First-principles data

r2SCAN run on monoclinic Ga2O3, S dopant on an O site next to a Zn dopant on a Ga site, charge +1, O position with CN 3 and d(O–Ga) = 1.84–1.94 Å, plus Ga position with CN 6 and d(Ga–O) = 1.94–2.07 Å finished: atoms-in-molecules (AIM) charge of one oxygen atom 2.2 Å from the defect's center = -1.30 e, atoms-in-molecules (AIM) charge of one oxygen atom 2.3 Å from the defect's center = -1.29 e, atoms-in-molecules (AIM) charge of one oxygen atom 2.4 Å from the defect's center = -1.28 e, atoms-in-molecules (AIM) charge of one oxygen atom 2.5 Å from the defect's center = -1.28 e, atoms-in-molecules (AIM) charge of one gallium atom 2.6 Å from the defect's center = 1.92 e, atoms-in-molecules (AIM) charge of one gallium atom 2.8 Å from the defect's center = 1.91 e
binary-encounter-Bethe (BEB) theory on G0W0 levels//ωB97X-D3(BJ) run on gaseous SiOCl(OH), name: chloro(hydroxo)oxosilicon (remark: not checked against measurements) finished: total cross section for ionization by electron impact at 100 eV = 9.10 Å², total cross section for ionization by electron impact at 200 eV = 7.46 Å², total cross section for ionization by electron impact at 500 eV = 4.49 Å², total cross section for ionization by electron impact at 1000 eV = 2.74 Å²
HSE06 run on interstitial H near the interface of SiO2 on Si(111), 3.4 Å into the amorphous SiO2 from interface 1, bonded to 1 O at charge +1, bonded to 1 Si at charge -1, Fermi level at the VBM of Si, against H2 molecules (remark: one site in one model; includes a wider rearrangement of the stack; its rebonding leaves an atom further out short of a bond; not checked against measurements) finished: E_f (q = -1) = 2.67 eV
HISS run on wurtzite AlN (space group P6_3mc, #186), B dopant on an Al site next to a missing N atom, M_tot = 1 μ_B at q = +2, M_tot = 0 μ_B at q = +1 (remark: such values missed their lab check) finished: vertical emission energy for radiative electron capture at charge state +2 = 3.34 eV, vertical excitation energy from the defect level to the CBM, initial charge state +1 = 5.85 eV, vertical photoluminescence energy for hole capture at charge +1 = 0.77 eV, vertical photoionisation energy for hole release from charge state +2 = 3.28 eV
rev-vdW-DF2 run on monolayer H-MoTe2 on a polar CuBiP2S6 monolayer, √3×√3 on 1×1 cells, rotated by 30°, the polar layer strained to fit, the polar layer's dipole towards H-MoTe2, which lies on its side with the Cu (remark: not checked against measurements) finished: VBM energy with the top-side vacuum level set to zero = -5.095 eV, E_CBM − E_vac (top side) = -3.945 eV
LAK on r²SCAN geometries run on amorphous oxide with a metal composition of In:Ga:Zn = 1:3:2, O atom (neighbours Ga at 1.86 Å (which has 3 O), In at 2.08 Å (4 O), In at 2.15 Å (5 O); 2.6 Å from the defect) at an O vacancy holding one H (charge 0; as H on metal; the missing O was bonded to 1 In and 2 Ga; nearest metals Ga at 1.7 Å, In at 2.2 Å, Ga at 2.8 Å, Ga at 2.8 Å and Ga at 3.3 Å) (remark: not checked against measurements; a learned potential made the glass; this form is never the stable one in HSE06) finished: ¹⁷O isotropic hyperfine coupling constant = -52.8 MHz, ¹⁷O hyperfine principal value (smallest in magnitude) = -39.8 MHz, ¹⁷O HFC tensor principal value of intermediate magnitude = -40.0 MHz, oxygen-17 principal hyperfine parameter A of largest magnitude = -78.7 MHz
r2SCAN run on non-crystalline Ga-Zn oxide of metal composition Ga:Zn = 5:1, Ga atom (bonded to 4 O at 1.79 to 1.89 Å) (the lower in coupling of 2 such), quenched structure 8, no defects (remark: such values missed their lab check; a learned potential made the glass; the sign means little, as η is near 1) finished: ⁷¹Ga NMR quadrupolar coupling parameter C_Q = -19.7 MHz, η (EFG) = 0.92
PBEsol on HSE06 geometries run on periclase (MgO), B dopant on a Mg site next to a Na dopant on a Mg site, charge +1, spin 1/2, about C1 symmetry, nucleus: Na with 6 O at 2.20 to 2.28 Å, part of the defect, 2.27 Å from the atom with the most spin (remark: the isotropic part lacks core polarization) finished: isotropic hyperfine constant A_iso of ²³Na = -2.64 MHz, b(²³Na) [A∥ = a + 2b] = 1.47 MHz
RPBE//rev-vdW-DF2 run on the reaction Al(CH3)2Cl* → Al(CH3)2* + Cl* on Al/Ru-terminated RuAl(110) (remark: this method puts whole depositions too far uphill) finished: ΔEr (each adsorbed species calculated separately) = -0.02 eV
r²SCAN on HSE06 geometries run on rutile SnO2 (space group P4_2/mnm, #136), Al dopant on a Sn site next to a Nb dopant on a Sn site, charge +1, spin 1/2, about Cs symmetry, nucleus: O with 1 Al at 2.03 Å and 2 Sn at 2.22 to 2.25 Å, with the most spin finished: nuclear quadrupole coupling constant of ¹⁷O = -8.94 MHz, Voronoi spin population of the atom = 0.692 electrons
RPBE//rev-vdW-DF2 run on the reaction HCOOH* → HCO* + OH* on Ir(111) precovered with 2.5 Me-amd per nm², 1.61 nm² cell, Me-amd: N,N'-dimethylacetamidinate (remark: it binds differently on the clean surface; the clean surface's cell may differ in width) finished: ΔΔE_TS (covered − clean, each vs. gas phase) = 0.11 eV
rev-vdW-DF2 run on bare Ru(0001), band of the antisymmetric W-F stretch of F bonded to Ru and W (the higher in wavenumber of 2 such; one mode per cell) at the reacting site after the step WF6 → WF5* + F*, 1.0 nm² cell (remark: not checked against measurements; the product may have lower forms) finished: infrared intensity per cell for polarization perpendicular to the surface = 0.0 km/mol
r²SCAN+rVV10 run on oxygen vacancy with an added chlorine atom near the interface of amorphous HfO2 deposited on monolayer MoS2, 1.1 angstroms inside the HfO2 (amorphous) from interface 1 (remark: one site in one model; the defect moves or rebonds away from this site; a lower structure may be missing; not checked against measurements) finished: energy released on binding a free Cl atom, Fermi level at the valence band maximum of monolayer MoS2 = 1.55 eV, Eb relative to an isolated Cl atom (positive if bound), EF at midgap of monolayer MoS2 = 2.41 eV, energy to remove the bound Cl as a free atom, with EF at the CBM of monolayer MoS2 = 3.28 eV
TASK on r²SCAN geometries run on P-4m2 InAlP2 with 3.4×10²⁰ Be atoms/cm³ occupying 3.12% of the Al positions, atomically ordered alloy, neutral dopants on a regular lattice, r2SCAN cell of the dopant-free crystal, SOC off (remark: not checked against measurements) finished: ratio of doped to pristine band group velocity at the Fermi level, with supercell folding corrected for = 1, spectral weight of the unfolded band at the Fermi surface = 93 %, Be character of the band at the Fermi surface = 0.4 %, band weight on replaced host atom (undoped, at FS) = 0.2 %
r2SCAN run on amorphous In-Ga-Zn oxide (In:Ga:Zn = 2:1:2), O atom (bonded to 1 In, 1 Ga and 2 Zn; to 1 Ga and 2 Zn without the defect; 2.96 Å from the defect) at an O vacancy with one H 2.2 Å away (charge -1; as H on metal; the missing O was bonded to 1 In and 3 Zn; the metals nearest to the vacant site are Zn at 1.5 Å, In at 1.9 Å, Zn at 2.4 Å, Zn at 2.5 Å and Zn at 3.7 Å) (remark: such values missed their lab check; a learned potential made the glass; metals trap two of the electrons, and in HSE06 such forms are almost never as stable as charge +1) finished: nuclear quadrupole coupling constant C_Q of ¹⁷O = -2.11 MHz, η (EFG) = 0.32
RPBE//rev-vdW-DF2 run on reaction AlH(CH3)2* → Al(CH3)2* + H* on Al-terminated Al3Ti(110) precovered with 3.6 N(CH3)2 per nm², slab area 1.4 × 10⁻¹⁴ cm² per cell (remark: the layer rearranges into a higher form than its reference, and a lower one may exist; an adsorbed state may be short-lived; only an estimate, as no saddle converged) finished: reverse activation energy relative to the separately adsorbed products = 0.10 eV
DD-r²SCAN run on monoclinic ZrO2 (space group P21/c), interstitial C, net spin 1 μB at charge -1 and 0 μB at charge -2, in a metastable form at charge -2 (remark: one charge is never the lowest (negative U); such barriers missed their lab check, and real ones can be far lower) finished: classical electron trapping barrier from configuration-coordinate potential energy curves, defect charge -1 before capture = 0.10 eV, Marcus barrier for conduction-band electron capture by the -1 charge state = 0.09 eV
LAK on r²SCAN geometries run on amorphous oxide with a metal composition of In:Ga:Zn = 2:3:1, O atom (bonded to 2 In and 2 Ga; 3.11 Å from the defect) at an O vacancy (charge 0; the missing O was bonded to 2 Ga and 1 Zn; nearest metals Ga at 1.6 Å, Ga at 1.7 Å, Zn at 2.7 Å, Ga at 3.4 Å and Zn at 3.5 Å) (remark: such values missed their lab check; a learned potential made the glass) finished: nuclear quadrupole coupling constant C_Q of ¹⁷O = 3.55 MHz
BEEF-vdW on rescaled rev-vdW-DF2 geometries run on interstitial F in the subsurface of Si-terminated IrSi(011), in the b < a < c setting, F surface density 1.3 atoms/nm², most stable site at depth d, 2.15 Å ≤ d ≤ 4.3 Å (remark: the same calculation in rev-vdW-DF2 missed its lab check on pure metals; a whole plane shifted sideways, so it may depend on the slab's size) finished: ΔE_abs(F) vs. HF(g) − ½ H2(g) (< 0 exothermic) = 3.10 eV, energy difference ΔE with respect to F at the surface adsorption site = 4.76 eV
RPBE ΔSCF on r²SCAN+rVV10 geometries run on bare Cu(100), C atom (bonded to H, 2 C and Hf; one of 5 alike) of intact adsorbed HfCp(NMe2)3, coverage 0.99 per nm² (remark: its lab check passed, but had no case like this; the hole is probably overscreened in this small cell; a charge-transfer final state, so the main line may lie higher) finished: binding energy of the C 1s photoemission line (zero at the Fermi level, calibrated using one measured line) = 285.40 eV
HSE06-D3(BJ)//r²SCAN+rVV10 run on amorphous Si3N4 with NH2 and NH surface densities of 4.3 and 4.3 nm⁻², etch step (*N)2(*NH)Si(NH2) + HF(g) + NH3(g) → (*N)(*NH)SiF(NH2) + *NH + NH3(g) (HF breaking the Si-N back bond (to *N), with NH3 as the proton's relay), Si site, reactant r(Si-N) = 1.71, 1.71, 1.81, 1.85 Å, rupture of the 1.81 Å bond, A_cell = 1.16 nm² (remark: r2SCAN+rVV10 missed its lab check on barriers; a lower path may exist; a proton is already shared or passed in the adsorbed state; its edge-sharing tetrahedra may be unusually reactive; one patch of a glass that a learned potential made; one site of one small amorphous model; the surface is metastable, as it has a lower form) finished: activation barrier relative to the adsorbed reactants = 2.13 eV
HSE06 run on 4H-SiC (space group P63mc), Be on Si's site next to Mg on Si's site, in its lowest form at each charge (remark: it may have changed its form; not checked against measurements) finished: change in defect formation energy at -2% biaxial strain in the (001) plane for charge state 0 = 49 meV
HISS run on monoclinic HfO2 (space group P21/c), Ba on Hf's site next to Ta on Hf's site, net spin 1 μB at charge 0 and 0 μB at charge -1, in a metastable form at charge -1 (remark: one charge is never the lowest (negative U); such values missed their lab check) finished: FWHM at 0 K of the luminescence from electron capture by a centre of charge 0 = 0.58 eV
LAK on r²SCAN geometries run on InGaZnO4 (amorphous, quench rate = 3 K/ps), In atom (bonded to 5 O; 3.26 Å from the defect) at interstitial H (charge -1; as H on metal; nearest metals Zn at 1.6 Å, Ga at 1.7 Å, Zn at 3.0 Å, Ga at 3.2 Å and In at 3.3 Å) (remark: such values missed their lab check, which had only other elements; a learned potential made the glass; usually not the lowest form at this charge) finished: nuclear quadrupole interaction constant C_Q(¹¹⁵In) = 175 MHz
HSE06 on r²SCAN geometries run on Ga-doped InP (F-43m, 6.25% of In sites substituted, 1.2×10²¹ cm⁻³), periodic dopant array, charge state q = 0, cell fixed to the undoped r2SCAN+rVV10 lattice, no SOC (remark: not checked against measurements) finished: doping-induced valence band edge shift (aligned at the host cores) = -0.015 eV, band-unfolding weight of the VBM state = 99 %, fraction of the valence band edge state on gallium = 1.1 %, dopant-induced CB edge shift (host-core reference) = -0.052 eV, unfolded spectral weight of the conduction band minimum = 99 %, percentage contribution of gallium to the conduction band minimum (CBM) = 3.4 %
optB88-vdW//rev-vdW-DF2 run on surface Rh(C2H4)2 splitting into Rh(C2H4) and C2H4, all adsorbed, on Al/Rh-terminated RhAl(110) precovered with 5.9 AlCl per nm², slab area 1.01 × 10⁻¹⁴ cm² per cell (remark: the same calculation in rev-vdW-DF2 missed its lab check on clean surfaces' barriers; an adsorbed state may be short-lived; the barrier may be too high, as the path starts above the reactants' lowest state; the layer rearranges into a higher form than its reference, and a lower one may exist; the barrier may be too low, as DFT didn't follow the whole path) finished: reverse activation energy relative to the separately adsorbed products = 3.28 eV
HSE06 ΔSCF on r²SCAN+rVV10 geometries run on α-cristobalite SiO2(101) with 4.9 single silanols per nm², C atom (in C3H9O4Si; bonded to 2 H, O and C) of the adsorbed product of the step O-SiHMe(OEt)* + O3 → O-SiMe(OEt)(OOOH)* (earlier: SiHMe(OEt)2 binds at O-H and loses OEt as EtOH), coverage 0.61 per nm² (remark: not checked against measurements; the product may have lower forms) finished: core-level C 1s binding-energy shift (relative to C bonded to 2 H, O and C in gaseous SiHMe(OEt)2) = 0.28 eV
optB88-vdW//rev-vdW-DF2 run on *BH3 → *BH2 + *H over Pt(111) (remark: the same calculation in rev-vdW-DF2 missed its lab check; the saddle is mainly another motion than the bond's breaking; further bonds break past the saddle) finished: transition-state energy relative to the adsorbed reactant = 0.00 eV, ETS − E(gas-phase reactant) = -2.08 eV
HSE06 run on Al3GaP4 (space group P-43m, #215), Be dopant on an Al site, ordered phase of the alloy finished: nearest-neighbour Be–P distance, charge state -1 = 2.22 Å, displacement of Be from the lattice site in charge state -1 = 0.00 Å
r²SCAN+rVV10 run on 2×1-reconstructed Si(100) surface with each dimer atom capped by a single hydrogen atom, reaction Si-H* + AlMe2Cl → Si-Me* + AlHMeCl (ligand's swap with surface hydrogen), simulation box cross-sectional area: 1.18 nm2 (remark: its k-points omit Γ, so the gap may be too wide) finished: slab LUMO energy relative to vacuum after the reaction step (any gaseous product removed) = -3.41 eV
G₀W₀@r²SCAN + r²SCAN relaxation energies run on Zn3MgSe4 (space group P-43m, #215), C dopant on a Zn site, ordered phase of the alloy (remark: the host's gap may be too narrow; not converged with the cell's size; not checked against measurements) finished: (2+/+) double donor level above the valence band = 1.24 eV, (+/0) donor level above the valence band = 1.64 eV, (0/-) acceptor level above the valence band = 2.29 eV
r²SCAN+rVV10 run on wurtzite ZnO(10-10) surface, hydroxylated to 3.0 terminal OH nm⁻² and 3.0 bridging OH nm⁻², with 3.0 H2O nm⁻², reaction O-H* + Ti(OiPr)4 → O-Ti(OiPr)3* + iPrOH (first ligand exchange), slab model with a 1.34 nm² lateral cell (remark: crowded by its periodic images) finished: TS distance between the H and O atoms that become bonded = 1.12 Å, TS distance between the Ti and O atoms that become bonded = 2.01 Å, transition-state interatomic distance of the O–H bond broken in the reaction = 1.34 Å, transition-state interatomic distance of the Ti–O bond broken in the reaction = 2.07 Å, lower bound on ν_imag at the transition state = 84 1/cm